{"compound": "Mg4Zn12S4Te11I", "space_group": "#8", "method": "DFT-PBEsol", "remark": "doubtful", "maximum local spin moment [μB]": 0.000}
{"compound": "LiO2", "space_group": "Pa-3", "system": "(001) surface, 9.6 Å film", "method": "rev-vdW-DF2", "remark": "doubtful: the gap is so narrow that the bands may be crossed or inverted", "computed E_g^dir [eV]": 0.148}
{"compound": "RbSbS2", "space_group": "#2", "system": "substitutional As on the S site (site 4 of 4), 1 in 16", "method": "r²SCAN+D3(BJ)-ATM", "remark": "doubtful: the result may have an error that comes from the set-up or the analysis", "maximum local spin moment [μB]": 0.436}
{"compound": "HfNb3WC5", "space_group": "#160", "system": "substitutional Zr on the W site, 1 in 4", "method": "DFT-r2SCAN", "near-Fermi-level density of states (DOS, window half-width ≈ 0.4 eV) [states/eV per atom]": 0.284}